Computed values

Na3Ag3CdCl8 (R-3m) by r2SCAN → valence-band separation Ev1 − Ev2 0.00 eV
Cs3BO3 (Pbam) by r2SCAN → valence-band separation Ev1 − Ev2 0.00 eV
InPa(BO3)2 (C2/c) by r2SCAN → valence-band separation Ev1 − Ev2 0.40 eV
Rb2MgH3F (Immm) by r2SCAN → valence-band separation Ev1 − Ev2 0.68 eV